DFT results

vdW-DF-cx predicts that PbIrF<sub>6</sub> (space group R-3) has a formation energy of -2.00 eV/atom. LDA predicts that SrHfF6 (space group Fm-3m) (started as Fm-3m) has a calculated smallest direct gap of 7.051 eV. r2SCAN gives ZrPdNiGa (space group F-43m) (using the ZrPdNiSn cell parameters) a mean distance to the nearest neighbour of 2.791 Å and a mean distance from the Ga site to its 8 nearest neighbours of 2.791 Å. DD-RSH-CAM gives calcium nitride chloride (space group P6<sub>3</sub>/mmc) a calculated smallest direct gap of 4.466 eV. PBEsol predicts that CuAuV2O6 (space group R3) (remark: doubtful: it relaxed to a cell whose proportions differ from the given one's by over 8%) has a mean electronic relative permittivity of 16.81 and a long-wavelength refractive index (mean over directions) of 4.100. PET-OMAD-S (machine-learned potential) predicts that Ag2CuTaTe4 (space group P-42m) has a bulk modulus of 22 GPa. LDA gives CdZn<sub>2</sub>S<sub>3</sub> (space group I-4m2) (+2.25% equibiaxial strain in (001), other strain components zero) an electron effective mass of 0.13 m_e. PBEsol+DMFT predicts that Ta<sub>2</sub>Ti<sub>2</sub>CN<sub>3</sub> (space group Pm) has a largest lasting moment of a d shell in the paramagnet of 0.198 μB, a largest instantaneous moment of a d shell of 1.455 μB and a mass enhancement of the quasiparticles of 1.167.